Calculated properties

Compound & Symmetry & Case & Method & Remark & Result \\
\hline
Al(CH3)F2(ads) → AlF2(ads) + CH3(ads) on mixed-terminated (Al/Ru) RuAl(110) & - & - & optB88-vdW//rev-vdW-DF2 & the same calculation in rev-vdW-DF2 missed its lab check & activation energy from the adsorbed reactant 0.02 eV; ETS − E(gas-phase reactant) -1.65 eV \\
Mg3CdTe4 & P-43m & vanadium atom occupying a Mg lattice site, chemically ordered alloy & DD-RSH-CAM & - & closest vanadium–tellurium distance, charge state +1 2.69 Å; displacement of V from the lattice site in charge state +1 0.01 Å; closest vanadium–tellurium distance, charge state 0 2.81 Å; displacement of V from the lattice site in charge state 0 0.16 Å \\
Hf–O bond cleavage by H3PO4 in the hafnium silicate cluster model Hf(OSiH3)2(OH)-OSiH3 in aqueous solution & - & microsolvated by 3 extra waters, 1 mol/L etchant, metal binds the entering ligand first & r²SCAN-D4/SMD//B3LYP-D4 & this method missed its lab check; includes the metal's uptake of water; the metal may hold too few waters; forms with a further bridge, which can be much lower, were left out & Gibbs free energy of the reactant complex relative to the separated reactants at 25 °C -62.5 kJ/mol; ΔG‡(TS1) vs. separated reactants (Hf–O formation, 25 °C) -20.5 kJ/mol; relative Gibbs energy of intermediate 1 (bond intact, new group other than H2O on the metal center, 25 °C, separated reactants = 0) -85.4 kJ/mol; free energy of the second transition state (2 hydrogen transfers) with respect to the isolated reactants at 25 °C -66.6 kJ/mol; free energy of intermediate 2, with the bond unbroken and a new non-aqua ligand on the metal centre, relative to the isolated reactants at 25 °C -68.7 kJ/mol; TS3 free energy vs. free reactants (Hf-O bond rupture, 25 °C) -29.3 kJ/mol \\
gaseous S(NEtMe)2 & - & name: bis(ethylmethylamido)sulfur & B2GP-PLYP-D3(BJ)//ωB97X-D3(BJ) & not checked against measurements; the ion is at best metastable & AEA (anion consists of loosely bound fragments) -0.46 eV; VDE of the anion (dissociated into weakly bound fragments) 1.87 eV \\
SiH2Cl2 adsorbed on Si-terminated NbSi2(10-12) precovered with 6.5 Br per nm² & - & supercell area of 1.53 nm² & optB88-vdW//rev-vdW-DF2 & the same calculation in rev-vdW-DF2 missed its lab check on clean surfaces; the surface itself rearranges; an adsorbed state may be short-lived & adsorption energy E_ads (negative = bound) -0.46 eV \\
indium nitride (InN) & P6_3mc & wurtzite-type, sheared along [2-1-10] on (0001) with the remaining stresses relaxed to zero & r2SCAN & - & strain normal to the shear plane at 1.4% shear strain 0.0 %; strain normal to the shear plane at 3.5% shear strain 0.1 %; strain normal to the shear plane at 7% shear strain 0.2 %; strain normal to the shear plane at 10.5% shear strain 0.3 %; strain normal to the shear plane at 14% shear strain 0.5 %; strain normal to the shear plane at 17.5% shear strain 0.7 % \\
zirconium silicate (ZrSiO4) & I4_1/amd & interstitial H neighboring interstitial H (H_{i}–H_{i}), charge +1, spin 1/2, about C1 symmetry, nucleus: O with 1 Si at 1.61 Å and 2 Zr at 2.17 to 2.20 Å, 2.17 Å from the atom with the most spin & DD-PBE0 on HSE06 geometries & this charge is never the stable one; the sign means little, as η is near 1 & ¹⁷O NQCC 2.73 MHz \\
aminated (001)-oriented monoclinic HfO2 with surface densities of 3.8 nm⁻² for bridging NH2 and 3.8 nm⁻² for bridging OH & - & C atom (bonded to O and 2 C; one of 2 alike) of intact adsorbed acetylacetone (enol), at a coverage of 0.95/nm² & HSE06 ΔSCF on r²SCAN+rVV10 geometries & not checked against measurements; the surface is metastable, as it has a lower form; at best metastable, as a reacted form is lower; less sure, as electrons probably drifted into a level that the hole pulls down & C 1s CLS relative to the C bonded to O and 2 C in gas-phase acetylacetone (Hacac), with C–O bond 1.25 Å and C–C bonds 1.43 to 1.50 Å -0.53 eV \\
Cu & Fm-3m & Al-Co pair (Al on Cu's site and Co on Cu's site), 108-site supercell, 4.38 Å apart, on lattice sites 4.37 Å apart, sharing 2 host neighbours & r2SCAN & this method missed its lab check on indium's pairs in Cu and Ag; a lower filling of the d orbitals may be missing & binding energy of the complex (positive if association is favoured) 0.007 eV \\
interfacial Si dangling bond (O₂Si back-bonds) at the Si(110)/SiO2 interface & - & 1.4 Å into the amorphous SiO2 from interface 1, total charge 0, reaction: Si-H + NH3 → Si-NH2 + H2 & r2SCAN & one path at one site in one model; an end point may not be fully relaxed; more than one step, with one saddle converged; the path dips below its start; not checked against measurements & forward energy barrier 0.84 eV \\
monoclinic zirconia & P2_1/c & Cl atom occupying an O lattice site neighboring a Nb atom occupying a Zr lattice site (Cl_{O}–Nb_{Zr}), charge-state-specific ground-state geometry & HSE06 & not checked against measurements & relaxation volume in charge state -1 with the Fermi level at the valence band maximum 5.2 Å³; Ω_rel for q = -1 with EF at the conduction-band minimum 5.7 Å³ \\
unmodified silver (111) & - & ordered monolayer of the phosphonic acid C4H11O3P (R-PO(OH)2 → RPO3* + H2, R = butyl), coverage 3.97 molecules nm⁻², 2 per surface cell & rev-vdW-DF2 & this kind of calculation missed its lab check; such changes were mostly too negative & change in work function after coating (Δφ) 0.52 eV \\
non-crystalline In–Ga–Zn oxide with [In]:[Ga]:[Zn] = 3:2:1 & - & O atom (bonded to 3 In; 3.10 Å from the defect) at an O vacancy with one H 2.8 Å away (charge -1; as H on metal; the missing O was bonded to 4 In; the metals nearest to the vacant site are In at 1.7 Å, In at 2.0 Å, In at 2.2 Å, In at 2.4 Å and Ga at 3.4 Å) & LAK on r²SCAN geometries & such values missed their lab check; a learned potential made the glass; it may ionize in a larger cell; metals trap two of the electrons, and in HSE06 such forms are almost never as stable as charge +1; the sign means little, as η is near 1 & NQCC C_Q for ¹⁷O -4.83 MHz \\
amorphous In-Zn oxide (In:Zn = 1:1) & - & O atom (bonded to 2 In and 2 Zn at 1.97 to 2.36 Å), defect-free, quenched sample 6 & HSE06 on r²SCAN geometries & such values missed their lab check; a learned potential made the glass & NQCC C_Q for ¹⁷O 2.97 MHz \\
Al(CH3)2Cl adsorbed on the mixed aluminum/scandium-terminated (111) face of Al3Sc already covered with 8.6 CH3 species per square nanometer & - & supercell area of 1.16 nm² & RPBE//rev-vdW-DF2 & the same calculation in rev-vdW-DF2 missed its lab check on clean surfaces; an adsorbed state may be short-lived; it binds differently on the clean surface & ΔE_ads relative to the clean surface (positive = weaker adsorption) 0.79 eV \\
short-circuited W(110)/Pca2_1-ZrO2(001)/W(110) heterostructure & - & N = 8 cation planes, bcc W electrodes strained to the film lattice, abrupt monodomain model, P from the cubic (Fm-3m) fluorite reference, top interface modified by −1/2 O and +1/2 N per outermost cation, P toward the top interface & LDA on r²SCAN+rVV10 geometries & not checked against measurements & ΔΦBn (top interface, vs. stoichiometric interface) -0.52 eV \\
P-4m2 GaAlAs2 with 6.8×10²⁰ C atoms/cm³ occupying 3.12% of the As positions & - & long-range-ordered alloy, regularly spaced neutral dopants, constrained to the pristine r2SCAN cell, no SO coupling & TASK on r²SCAN geometries & not checked against measurements & host-core-aligned shift of the valence band maximum (VBM) with doping 0.052 eV; VBM spectral weight 98 %; C contribution to the valence band maximum 1.8 %; energy shift of the bottom of the conduction band on doping, with the cores of the host atoms lined up 0.012 eV; spectral weight retained by the conduction band edge 98 %; CBM weight on C 1.5 % \\
CH3OH* dissociation to CH3O* and H* on the Ir(111) surface with 1.9 preadsorbed EtCp ligands per nm² & - & supercell area of 1.61 nm² & harmonic transition-state theory on r²SCAN+rVV10//rev-vdW-DF2 & the same calculation in rev-vdW-DF2 missed its lab check on clean surfaces' barriers; any barrier to entering the layer is left out & log10 of the reactive uptake coefficient at 300 °C, excluding site blocking by the layer -2.2 \\
Ir substituted for a single top-layer Ti atom at the Si/Ti-terminated (131) face of C54-structured TiSi2 & - & lattice constants ordered a < b < c & RPBE on rescaled rev-vdW-DF2 geometries & the same calculation in rev-vdW-DF2 missed its lab check on pure metals & substitution energy E_sub (Ir on the Ti site, elemental solid reference states) -0.81 eV; segregation energy relative to the equivalent site 4.6 Å below the surface (negative if this site is favored) -1.20 eV \\
fluorinated α-Al2O3(0001), with 10.2 F per nm² & - & ligand transfer F* + CCl4 → Cl* + CFCl3, which hands Cl to a top Al atom (originally bonded to 2 O and 2 F), 1.37 nm² cell & r²SCAN+rVV10 & the starting site has a lower form & product-state length of the new Cl-Al bond 2.06 Å \\
In-Ga-O in the amorphous phase (In:Ga at. ratio 1:5) & - & O atom (bonded to 3 Ga at 1.87 to 2.05 Å), no defects, quench #8 & r2SCAN & such values missed their lab check; a learned potential made the glass & NQCC C_Q for ¹⁷O 4.77 MHz; EFG asymmetry parameter η 0.65 \\
Gd-substituted Pbca ZrO2 (antipolar orthorhombic), Gd/(all cations) = 12.5%, compensating O vacancy site fraction = 3.12% & - & in-plane cell vectors of the polar phase's (001) plane scaled by -2% biaxial strain, own orientation of lowest energy, one special quasi-random Zr28Gd4O62 cell & HSE06 on r²SCAN+rVV10 geometries & not checked against measurements & ΔE relative to the m-phase film -4.1 meV per formula unit \\
Al migration along the hcp Ru (10-13)[1-210] symmetric tilt GB & - & - & RPBE & the same calculation in r2SCAN missed its lab check & activation energy for migration of the Al–vacancy pair on Ru sites along [1-210] 1.09 eV; activation energy for migration of the Al–vacancy pair on Ru sites along [30-3-2] 2.61 eV \\
ZrI4-then-Si2H6 thermal ALD process for ZrSi2 on Si-terminated ZrSi2(021) (axes c < a < b) & - & doses: 10 Pa for 2 s then 100 Pa for 10 s, with 5 s purges & a mean-field microkinetic model on rev-vdW-DF2 (worse than guessing on published processes) & this model missed its lab check; some by-products' volatility is assumed & T_low of the atomic layer deposition window, scanned from 50 to 400 °C 300 °C; high-temperature end of the ALD window for a scan from 50 to 400 °C 400 °C \\
near-interface arsenic vacancy in the HfO2/In-terminated InAs(001) stack & - & 1.9 Å from interface 1 toward the InAs bulk, top cation-terminated (001) InAs/HfO2 boundary, bonds to 4 In & TASK & one site in one model; one charge is only metastable; includes a wider rearrangement of the stack; not converged with the cell's size; the same calculation in HSE06 missed its lab check & thermodynamic charge-state transition energy (+1/-1) from the valence band top of InAs 0.59 eV; thermodynamic charge-state transition energy (-1/-2) from the valence band top of InAs 1.05 eV; thermodynamic charge-state transition energy (-1/-3) from the valence band top of InAs 0.97 eV; thermodynamic charge-state transition energy (-2/-3) from the valence band top of InAs 0.89 eV; thermodynamic charge-state transition energy (-3/-4) from the valence band top of InAs 2.04 eV \\
Mo & Im-3m & ordered alloy with Rh on 1 of 16 Mo sites, neutral Mo15Rh cell of symmetry Pm-3m, in tension along [100], other stresses relaxed & r2SCAN & - & lateral strain in the [010] direction at 12.5% elongation -3.7 %; lateral strain in the [010] direction at 13.8% elongation -4.2 %; lateral strain in the [010] direction at 15% elongation -4.7 % \\
wurtzite gallium nitride & - & As atom occupying a N lattice site neighboring a Cd atom occupying a Ga lattice site (As_{N}–Cd_{Ga}), charge 0, spin 1/2, about Cs symmetry, nucleus: Cd with 3 N at 2.12 to 2.13 Å and 1 As at 2.47 Å, part of the defect, 2.47 Å from the atom with the most spin & HSE06 & the isotropic part lacks core polarization & smallest-magnitude eigenvalue of the ¹¹¹Cd hyperfine tensor A 110 MHz; cadmium-111 principal hyperfine constant of middle magnitude 338 MHz; largest-magnitude principal value of the ¹¹¹Cd hyperfine tensor 338 MHz \\
O-vacancy defect near the interface between Al2O3 and Al0.25Ga0.75N(0001) & - & 1.1 Å into the amorphous Al2O3 from interface 1, the Ga face, (0001), of Al0.25Ga0.75N against Al2O3, total charge 0, reaction: the O vacancy + H2 → 2 H on its cations & r2SCAN & one path at one site in one model; the start was held apart, and is no minimum; not checked against measurements & energy of the initial state with respect to the neutral site plus free H2 1.07 eV \\
In-on-Hf substitutional defect near the amorphous HfO2/amorphous InGa3Zn2O8 heterointerface & - & 5.7 Å deep in the a-HfO2 layer measured from interface 1, bonded to 7 O & HSE06 & one site in one model; a metastable level; involves a charge at which the stack's own anions bond to each other; this method missed its lab check; includes rebonding & mass-weighted atomic displacement on charge capture or emission, ΔQ (+1/0) 12.6 amu^½ Å \\
the gas-phase protolysis Ir(OH)2F4 + H2O → Ir(OH)3F3 + HF & - & - & PW6B95-D3(BJ)//ωB97X-D3(BJ) & the same calculation in ωB97M-V missed its lab check on transition metals' reaction enthalpies; strong spin-orbit coupling is left out & enthalpy of reaction at 298 K -24.7 kJ/mol \\
reaction MoCp2* → Mo(cyclo[CCHCHCHCH])(Cp)* + H* on Si-terminated tetragonal MoSi2(112) & - & - & harmonic transition-state theory on optB88-vdW//rev-vdW-DF2 & the same calculation in rev-vdW-DF2 missed its lab check on barriers; an adsorbate's ring lies on the surface, and has nearly left its metal; the barrier may be too low, as DFT didn't follow the whole path & log10 of the reverse rate coefficient in s⁻¹ per surface site at 300 °C, for unit coverages of the reacting species -6.4 \\
NH2/NH-terminated β-Si3N4(0001) with 6.0 NH2 nm⁻² and 6.0 NH nm⁻² & - & O atom (in a molecule with no bond to the surface; bonded to H and C; accepting an H bond from N, donating an H bond to N) of intact adsorbed BuOH, at a coverage of 0.67/nm² & HSE06 ΔSCF on r²SCAN+rVV10 geometries & not checked against measurements & core-level O 1s binding-energy shift (relative to O bonded to H and C in gaseous BuOH) -2.54 eV \\